DFT results

1. O vacancy plus H close to the interface between amorphous Al$_2$O$_3$ and a WSe$_2$ monolayer, 1.7 Å into the a-Al$_2$O$_3$ from interface 1: HSE06+D3(BJ) (remark: one site in one model) net spin moment (charge state +1) 0.00 μB, length of the H atom's shortest bond, to Al (charge state +1) 1.651 Å, intrinsic atomic orbital (IAO) charge of the H atom (charge state +1) -0.25 e
2. regular Ge-Ge bond with added 2 H near the interface of GeO$_2$ on Ge(001), at a depth of 1.1 Å in the Ge from interface 1: HSE06 (remark: one site in one model; the passivant doesn't stay bonded at the defect; its depth differs with its charge) net spin moment (charge state +2) 0.00 μB
3. near-interface P–H complex (P on the Si site) in Si$_3$N$_4$/Si(001), at a depth of 9.3 Å in the Si from interface 1: HSE06 (remark: one site in one model; the passivant doesn't stay bonded at the defect) net spin moment (charge state +2) 0.00 μB
4. interstitial Si near the interface of HfO2/SiO2 on Si(001), 2.5 Å into the amorphous HfO2 from interface 2, the first interface of SiO2 with HfO2, bonded to 1 Hf + 3 O at charge +2, bonded to 1 Hf + 3 O at charge 0: HSE06 (remark: one site in one model) net spin moment (charge state +2) 0.00 μB, length of the Si atom's shortest bond, to O (charge state +2) 1.710 Å, intrinsic atomic orbital (IAO) charge of the Si atom (charge state +2) 0.95 e
5. gallium on the silicon site near the interface of Si$_3$N$_4$ on polar-face GaN, 0.8 Å into the amorphous Si3N4 from interface 2, the N face, (000-1), of GaN against Si3N4, at a site bonded to 4 N: HSE06 (remark: one site in one model) net spin moment (charge state 0) 1 μB, length of the Ga atom's shortest bond, to N (charge state 0) 1.814 Å, intrinsic atomic orbital (IAO) charge of the Ga atom (charge state 0) 0.84 e, largest Hirshfeld spin of one atom, on N (charge state 0) 0.69 μB
6. Ga on Si's site near the interface of amorphous SiO2 on amorphous InGaZnO4 (model 2), 0.6 Å into the amorphous SiO2 from interface 1, at a site bonded to 4 O: HSE06 (remark: one site in one model) net spin moment (charge state 0) 1 μB, length of the Ga atom's shortest bond, to O (charge state 0) 1.809 Å, intrinsic atomic orbital (IAO) charge of the Ga atom (charge state 0) 1.11 e, largest Hirshfeld spin of one atom, on O (charge state 0) 0.67 μB
7. Ga-site vacancy close to the SiO$_2$/GaN(1$\bar{1}$00) interface, GaN side of interface 2, depth 6.2 Å, 4 N first neighbours: HSE06 (remark: one site in one model; the defect moves or rebonds away from this site) net spin moment (charge state +3) 0.00 μB, shortest distance across the vacancy, N-N (charge state +3) 1.52 Å
8. one F atom on free-standing pristine graphene, at the transition state for passing through: r²SCAN+rVV10 (remark: bonds of the sheet break open) net spin moment 1 μB